[LDA] rhombohedral indium monoselenide, two-dimensional (2D) nanosheet, 2 monolayers: ionization potential = 5.8 eV
[LDA] Br2CaClIn (space group Cmcm), (110) surface plane, 12.2 Å thick layer (remark: doubtful: it includes the strain energy of another functional's geometry): surface formation energy = 0.3 J m-2
[GGA-PBEsol] Cu2ZnGeTe4 (space group I-4), Re substituting for Cu (site 2 of 2), 1 in 8: substitution energy = 3.1 eV
[HSE12s] As2LaLi3 (space group P-3m1), (10-10) surface plane, 11.2 Å thick layer: electron affinity (EA) = 3.5 eV
[GGA-PBEsol] Ni2ScZr2 (space group P4/mbm): E_form = -0.4 eV per atom
[LDA] Al4MoTi (space group Imma), (110) surface plane, 8.2 Å thick layer: electron work function = 4.4 eV
[HSE06] B2FeNi3 (space group C2), substitutional Zn on the Ni site (next to 4 B, 4 Fe and 7 Ni), 5.56% Zn doping: N(E) within ~0.4 eV of EF = 0.286 states/eV per atom, spin polarization P close to the Fermi level = -22.99 %, total spin magnetic moment of the cell = 17.73 μ_B, maximum atom-resolved spin moment = 2.903 μ_B
[r²SCAN] Ge4NiPd3 (space group Pm), substitutional As on the Ge site (next to 2 Ge, 2 Ni and 4 Pd), on 1 of 16 sublattice sites: N(E) within ~0.4 eV of EF = 0.306 states/eV per atom
[r²SCAN] W3Mo2Ge2Si8 (space group C2/m): length of lattice vector a = 7.882 Å, b lattice parameter = 4.572 Å, lattice parameter c = 12.08 Å, ρ_calc = 8.982 g/cm3, average nearest-neighbor distance ⟨dNN⟩ = 2.591 Å, ∠(a, c) of the conventional cell = 109.0 °
[GGA-PBEsol] Pd3TlH (space group Pm-3m), neutral Pd vacancy, 40-atom cell: N(E) within ~0.4 eV of EF = 0.159 states/eV per atom
[GGA-PBEsol] GeLa3Se2 (space group Immm), neutral Se self-interstitial, 30 atoms/cell: N(E) within ~0.4 eV of EF = 0.411 states/eV per atom
[MACE-MPA-0 (machine-learned potential)] Hf4TaSe10 (space group C2/m), neutral Cu interstitial, 30-atom cell, from the pure elements (remark: doubtful: it includes the strain energy of another functional's geometry): formation energy = 0.3 eV
[r²SCAN] Nb6Zn2Mg3In (space group I4mm): calculated band gap Eg = 0.0 eV
[HSE12s] Al4CoGd2Ge2 (space group I4/mmm), (001) surface plane, 9.7 Å thick layer: calculated band gap Eg = 0.0 eV
[r²SCAN+rVV10] Hf5Ru6Ta (space group Immm), neutral Ru-on-Hf antisite (site 2 of 3), 24 atoms/cell: N(E) within ~0.4 eV of EF = 0.488 states/eV per atom
[HISS] Pt4S3Se5, substitutional Bi on the Pt site (site 4 of 4) in a sheet, 8.33% Bi doping (remark: doubtful): ionization potential = 5.8 eV
[HSE06] BiCa2F (space group P21/c), (001) surface plane, 6.9 Å thick layer: ionization potential = 3.7 eV
[r²SCAN] Ca2Pd3Sb4 (space group I4/mmm): length of lattice vector a = 4.514 Å, lattice parameter c = 41.59 Å
[sX-LDA] AsP5, two-dimensional (2D) nanosheet (remark: doubtful): electron affinity (EA) = 4.2 eV
[PET-OMat-S (machine-learned potential)] InGa5AlSb7 (space group Cm), neutral Al interstitial, 42-atom cell, from the pure elements: formation energy = 1.1 eV
[GGA-PBEsol] Hf2Ni2Si3Zr (space group C2/m), substitutional Pd on the Ni site (site 1 of 2), on 1 of 12 sublattice sites: substitution energy = 0.1 eV
[PET-OMAD-S (machine-learned potential)] Cs2HgK2Sb2 (space group R-3m): volume per atom = 48 Å3/atom
[SOGGA] MnCoPtGa, (110) film, about 8 Å thick, with Ni for the outermost Co: N(E) within ~0.2 eV of EF = 0.442 states/eV per atom, spin polarization P close to the Fermi level = 10.21 %, maximum atom-resolved spin moment = 3.800 μ_B
[HSE06] Sr3Ta2TiO9 (space group P-3m1): N(E) within ~0.4 eV of EF = 0.189 states/eV per atom, Hill shear modulus = 100.2 GPa, isotropic Young's modulus in the Voigt–Reuss–Hill (VRH) scheme = 255.8 GPa, elastic modulus C11 = 317.2 GPa, elastic modulus C12 = 117.5 GPa, elastic modulus C13 = 137.4 GPa
[HSE06] AuGaZr (space group Pnma), (110) surface plane, 5.2 Å thick layer: calculated band gap Eg = 0.0 eV
[HSE06] HfPd2Pt (space group Cmcm), (001) surface plane, 6.9 Å thick layer: N(E) within ~0.2 eV of EF = 0.309 states/eV per atom
[HSE12s] MnFe3Ni2 (space group P4mm), (110) surface, 8.0 Å film: calculated band gap Eg = 0.0 eV
[MS-PBEl] Ti2STe3 (space group Pm): N(E) within ~0.4 eV of EF = 0.410 states/eV per atom
[r²SCAN] Mg8NiPt2 (space group C2/m), (110) surface plane, 8.5 Å thick layer: average nearest-neighbor distance ⟨dNN⟩ = 2.608 Å, slab thickness between the outermost nuclei = 7.955 Å, min. internuclear distance = 2.581 Å
[r²SCAN] BeCN2 (space group I-42d), substitutional B on the Be site, on 1 of 12 sublattice sites: total spin magnetic moment of the cell = 1 μ_B, maximum atom-resolved spin moment = 0.075 μ_B
[GGA-PBEsol] AsCNbZr (space group P-3m1): minimum optical phonon frequency ω_min at the Γ point (imaginary modes negative) = 113.8 1/cm
[r²SCAN] Cu5Ga6ScSi (space group P1), long dopant–dopant distance (remark: doubtful: the reference from which the result counts may be unsound): pair interaction energy (negative = attractive) = -0.038 eV